First-principles data

We ran r²SCAN on Mg2NiIn2 in Ibam and found that its interband contribution to ε2 at 3 eV is 14 and its interband contribution to ε2 at 5 eV is 3.1.
When MnFeGa2 in Pmmm, no. 47 is calculated with r²SCAN, the NN Fe–Ga separation is 2.65 Å and the NN Mn–Ga separation is 2.67 Å.
When Cs2CeNp2S6 in C2/m is calculated with r2SCAN+rVV10, the electron effective mass along [010] is 8.0 m0 and the electron mass parallel to the a-axis is 15 m0.
When CaCu6O8 in Fm-3m, no. 225 is calculated with HSE06, the calculated single-spin-channel band gap is 2.11 eV.
When Ba3In in P6_3/mmc, no. 194 is calculated with r²SCAN, the ΔHf is -0.30 eV/atom.
We ran r²SCAN on Na2(IO3)(OH) in Pmn2_1, no. 31 and found that its energy above hull (E_hull) is 40 meV atom⁻¹, its cohesive energy is 3.27 eV/atom, its ρ_calc is 3.71 g/cm³ and its formation energy with SOC is -1.127 eV/atom.
We ran r²SCAN on Y12Co6Bi in Im-3, no. 204 and found that its density of states at the Fermi energy is 0.53 per eV per atom.
We ran r²SCAN on Nb2WCo9 in P4/mmm, no. 123 and found that its net spin moment is 0.37 μB/atom.
When Cu3Ag in C2/m, no. 12 is calculated with r²SCAN, the Drude plasma energy ħΩ_p is 8.72 eV, the rms Fermi velocity ⟨v_F²⟩^(1/2) is 11.7 ×10⁵ m/s, the resistivity–mean free path product (ρλ) is 7.64 ×10⁻¹⁶ Ω m², the minimum plasma energy ħω_p is 8.59 eV, the largest intraband plasma frequency is 8.86 eV and the electrical resistivity times electron mean free path (ρ·λ) for transport along the best axis is 7.42 ×10⁻¹⁶ Ω m².
When Rb2Li14Pd3O14 in Immm is calculated with r²SCAN, the calculated direct gap Eg^dir is 1.60 eV.
When Cr2NiRh9 in P4/mmm is calculated with r²SCAN, the mean Bader effective charge QB of Cr is 1.03 e, the mean Bader effective charge QB of Ni is 0.25 e and the mean Bader effective charge QB of Rh is -0.26 e.
When Ba2ZrSnO6 in Fm-3m, no. 225 is calculated with r2SCAN shifted to the HSE06 gap, the E_onset (direct absorption, α = 10/μm) is 6.63 eV, the optical absorption coefficient for vertical transitions at a wavelength of 589 nm is 0.00 per μm and the photovoltaic efficiency limit of a 0.5 μm film from direct optical transitions is 0.0 %.